Task: estimate the harmonic transition-state theory on optB88-vdW//rev-vdW-DF2 result for MoO2(CH3)I* → MoO2I* + CH3* on Mo(111) (remark: the same calculation in rev-vdW-DF2 missed its lab check on barriers).
Answer: 200 °C forward rate constant, log10(k/s⁻¹) 13.0, 300 °C forward rate constant, log10(k/s⁻¹) 13.1 and 400 °C forward rate constant, log10(k/s⁻¹) 13.1

Task: estimate the harmonic transition-state theory on optB88-vdW//rev-vdW-DF2 result for the reaction Ir(EtCp)(cod)* → Ir(EtCp)* + cod* on Ir(111) precovered with 3.7 NH per nm² (1.61 nm² cell, cod: 1,5-cyclooctadiene) (remark: the same calculation in rev-vdW-DF2 missed its lab check on clean surfaces' barriers; the layer has a lower arrangement that the search missed; the search may have missed a lower arrangement of the layer; only an estimate, as no saddle converged; may be too fast, as any rise to the separated fragments isn't counted; DFT didn't follow the whole path).
Answer: 200 °C forward rate constant, log10(k/s⁻¹) -8.9, 300 °C forward rate constant, log10(k/s⁻¹) -5.0, 400 °C forward rate constant, log10(k/s⁻¹) -2.3 and log10 of the reactive sticking coefficient at 300 °C, neglecting site blocking by the layer -11.9